DFT results

| formula | space group | system | method | result | lab value |
|---|---|---|---|---|---|
| InN3SiZn | Cc, No. 9 | - | HSE | calculated minimum direct energy gap 3.275 eV; direction-averaged hole mass mh (harmonic mean) 0.768 m_0 | - |
| ordered Hf0.75Ti0.25S2 | - | 2D sheet | GW (G0W0 from r²SCAN) | calculated minimum direct energy gap 2.418 eV | - |
| mercury zinc sulfide (HgZn6S7) | R3m, No. 160 | - | HSE | calculated minimum direct energy gap 2.007 eV; median photon energy of the optical transitions 7.222 eV | - |
| strontium tin telluride (Sr2SnTe3) | P-3m1, No. 164 | on the lattice of Ca2SnTe3 | LDA | calculated minimum direct energy gap 1.151 eV | - |
| HgSSe2Zn2 | Cmc2_1, No. 36 | - | r²SCAN50 | calculated minimum direct energy gap 4.320 eV | - |
| CaGe4O4 | I4_1/amd, No. 141 | - | HSE | calculated minimum direct energy gap 1.249 eV | - |
| orthorhombic beryllium silicon nitride | - | -1.5% biaxial strain in the (001) plane | HSE | calculated minimum direct energy gap 6.582 eV; direction-averaged hole mass mh (harmonic mean) 0.911 m_0; energy difference ΔE with respect to the unstrained lattice 7.603 meV atom⁻¹; average in-plane stress (σxx + σyy)/2 (tensile > 0) -9.872 GPa | - |
| C4H6O2S2 | P-1, No. 2 | - | rVV10 | calculated minimum direct energy gap 2.302 eV | - |
| lithium sodium aluminum selenide (LiNaAl2Se4) | I-42m, No. 121 | - | HSE | calculated minimum direct energy gap 3.002 eV; direction-averaged hole mass mh (harmonic mean) 1.137 m_0 | - |
| AlBe2GaP6Si2 | P1, No. 1 | - | mTASK | calculated minimum direct energy gap 2.951 eV | - |
| cinnabar cadmium(II) telluride | P3_121, No. 152 | - | HSE | calculated minimum direct energy gap 1.107 eV | CdTe (F-43m): band gap = 1.45 eV (298 K) |
| strontium lead telluride (SrPbTe2) | P4/mmm, No. 123 | - | B3PW91 | calculated minimum direct energy gap 2.003 eV | - |
| Li2ZnTi3O8 | P213 | +1.6% biaxial strain in the (001) plane | r²SCAN50 | calculated minimum direct energy gap 8.445 eV | - |
| barium aluminum zirconium oxide (BaAl2ZrO6) | R32, No. 155 | - | mTASK | calculated minimum direct energy gap 4.328 eV | - |
| C50H56F4N4O2 | P-1, No. 2 | - | PBE0 | calculated minimum direct energy gap 1.256 eV | - |
| BaBiSe2F | P4/nmm | +0.5% uniaxial strain along [110] | evGW0@r²SCAN | calculated minimum direct energy gap 0.762 eV | - |